Calculations on Ru3S5Se (P212121) with r2SCAN yield a theoretical band gap of 0.76 eV.
With r2SCAN, we obtain for Ca3CdO4 (Pm-3m) a density of 4.55 g/cm³, an energy above competing phases of 2 meV/atom and a cohesive energy of 5.07 eV/atom.
With r2SCAN, we obtain for RbBa11Th4Au24Zn8 (P6/mmm) a volume of 27.0 Å³ per atom.
Calculations on a Cu9O10(100) slab (P-1) with r²SCAN+U+rVV10 yield a surface energy of 1.18 J/m².
With RPBE, we obtain for a CoFeSi2(100) slab (P21) an adsorption energy of H by RPBE of 0.01 eV, an adsorption energy of Cl by RPBE of -0.65 eV and an adsorption energy of H less that of Cl by RPBE of 0.66 eV.
With r2SCAN, we obtain for Sr5Rh16O32 (P2/m) a volume of 13.9 Å³ per atom.
Calculations on an Al2O4V(110) slab (P4122) with r²SCAN+U yield an ionization energy of 3.82 eV.
Calculations on a PbPt8(100) slab (I4/mmm) with r2SCAN yield a work function of 4.98 eV.
Calculations on a CdO2Zn(100) slab (P41212) with r2SCAN yield a surface energy of 0.67 J/m².
Calculations on Cu8Y (R-3m) with r2SCAN yield a density of 8.17 g/cm³, an energy above competing phases of 12 meV/atom, a cohesive energy of 4.04 eV/atom and a states at Fermi level of 0.43 per eV per atom.
Calculations on Co8Ga3Li3Sn5Ta8 (R3m) with r2SCAN yield a bulk modulus of 175 GPa.
With r2SCAN, we obtain for a F2O4SSn(103) slab (P21/c) a semilocal ionisation energy of 9.28 eV and a semilocal electron affinity of 5.78 eV.